DFT results

ordered Si₀.₅Ge₀.₅ in P3m1 (strained +2.25% in shear between [11̄00] and [0001]) was studied in GFN1-xTB (tight binding) (remark: doubtful: the gap is so narrow that the bands may be inverted), where its mean electron mass equals 0.30 electron masses.

InAl₄As₄Sb in Imm2 (+2.4% axial strain in the [100] direction) was studied in LDA, where its mean electron mass equals 0.12 electron masses.

Within GFN1-xTB (tight binding), ordered Sn₀.₂Si₀.₈C in Imm2 (+0.5% (001) biaxial strain) (remark: doubtful) is found to have a mean electron mass of 0.45 electron masses.

Within GLLB-SC, ScGe₂SbTe₅ in P3m1 is found to have a mean electron mass of 0.58 electron masses.

Within revPBE, Sc₂InGaO₆ in R3 (-3% axial strain in the [0001] direction) is found to have a mean electron mass of 0.40 electron masses.

TiSiO4 in C2 (+2% biaxial strain in the (010) plane) was studied in WC (remark: doubtful), where its mean electron mass equals 1.98 electron masses.

high tridymite (silica) (-1.6% (101̄0) biaxial strain) was studied in PBE, where its mean electron mass equals 0.58 electron masses. Measurements on SiO2 (amorphous) find an electron mass of 0.5 m_e (film, tunnelling effective mass, thermally grown thin oxide, Fowler-Nordheim tunnelling).

Within r²SCAN, InAl5N6 in Cm (+2.4% biaxial strain in the (100) plane, other dimensions held) is found to have a mean electron mass of 0.27 electron masses.